Computed values

water molecule taken up intact or as two OH groups by an amorphous oxide of indium, gallium and zinc in the atomic ratio 1:3:6, at a site beside a void where it rests at charge 0 as two hydroxyls, with O bonded to Zn at 2.01 Å, Zn at 2.22 Å, In at 2.28 Å, and O bonded to Ga at 2.06 Å, In at 2.17 Å, In at 2.20 Å by r²SCAN (remark: a learned potential made the glass; not checked against measurements, and a related check on crystals missed; one site in one model) => energy of the hydroxyl pair with respect to the undissociated molecule -0.53 eV
water molecule taken up intact or as two OH groups by an amorphous oxide of indium, gallium and zinc in the atomic ratio 1:4:1, at a site beside a void where it rests at charge 0 as a whole molecule, with O bonded to In at 2.24 Å by DD-PBE0 (remark: a learned potential made the glass; not checked against measurements, and a related check on crystals missed; one site in one model) => energy of the hydroxyl pair with respect to the undissociated molecule 0.02 eV
one added water molecule (whole or as two hydroxyls) in amorphous Ga-Zn oxide (Ga:Zn = 2:1), at a site beside a void where it rests at charge 0 as two hydroxyls, with O bonded to Ga at 1.87 Å, Zn at 2.12 Å, and O bonded to Ga at 1.92 Å, Zn at 2.05 Å, Zn at 2.16 Å by HSE (remark: a learned potential made the glass; not checked against measurements, and a related check on crystals missed; one site in one model; includes a lasting rearrangement of the glass) => energy of the hydroxyl pair with respect to the undissociated molecule -0.21 eV
one added water molecule (whole or as two hydroxyls) in amorphous InGaZnO4 of low density (4.75 g/cm³), at a site beside a void where it rests at charge 0 as two hydroxyls, with O bonded to Zn at 2.03 Å, Zn at 2.07 Å, In at 2.20 Å, and O bonded to Zn at 1.95 Å, In at 2.19 Å by HSE (remark: a learned potential made the glass; not checked against measurements, and a related check on crystals missed; one site in one model; includes a lasting rearrangement of the glass) => energy of the hydroxyl pair with respect to the undissociated molecule -0.26 eV